{"formula": "Zr3HfS8", "sg": "I-42m", "xc": "SevenNet-l3i5 (machine-learned potential)", "formation energy [eV/atom]": -1.3}
{"formula": "FePdTe2Se2", "sg": "P2/m", "xc": "PET-OMat-S (machine-learned potential)", "remark": "doubtful: it relaxed to a cell whose proportions differ from the given one's by over 8%", "formation energy [eV/atom]": -0.2}
{"formula": "Zn3SeTe2", "sg": "P3m1", "xc": "DFT-PBEsol", "formation energy [eV/atom]": -0.5}
{"formula": "WSnO5", "sg": "Pmn21", "xc": "DFT-PBEsol", "formation energy [eV/atom]": -1.9}
{"formula": "Zr2Nb3N5", "sg": "R-3m", "xc": "DFT-PBE", "formation energy [eV/atom]": -1.3}
{"formula": "PbBaN2C2S2Cl2", "sg": "Pm", "xc": "DFT-PBEsol", "formation energy [eV/atom]": -0.7}
{"formula": "SiSn", "sg": "R3m", "xc": "MACE-MPA-0 (machine-learned potential)", "formation energy [eV/atom]": 0.1}
{"formula": "ZnMg5", "sg": "P2/m", "xc": "DFT-PBE", "formation energy [eV/atom]": 0.0}
{"formula": "NbHf2", "sg": "P-3m1", "xc": "SCAN", "remark": "doubtful: it includes the strain energy of another functional's geometry", "formation energy [eV/atom]": 0.2}
{"formula": "Co4MgO5", "sg": "I-4m2", "xc": "DFT-PBEsol", "formation energy [eV/atom]": -1.1}
{"formula": "ZnNiLaSi", "sg": "Cmmm", "xc": "PW91", "remark": "doubtful: it includes the strain energy of another functional's geometry", "formation energy [eV/atom]": -0.6}
{"formula": "Si15C", "sg": "Amm2", "xc": "DFT-PBEsol", "remark": "doubtful: it includes the strain energy of another functional's geometry", "formation energy [eV/atom]": 0.1}
{"formula": "AlV4C3 MAX phase", "xc": "rev-vdW-DF2", "remark": "doubtful: it includes the strain energy of another functional's geometry", "formation energy [eV/atom]": -0.6}
{"formula": "FeMnAs2O7", "sg": "C2", "xc": "PBE+U", "formation energy [eV/atom]": -1.8}
{"formula": "WCrCuS4", "sg": "P2/m", "xc": "MACE-MPA-0 (machine-learned potential)", "formation energy [eV/atom]": -0.4}
{"formula": "Sn2S3Se", "sg": "P3m1", "xc": "optB88-vdW", "remark": "doubtful: it includes the strain energy of another functional's geometry", "formation energy [eV/atom]": -0.5}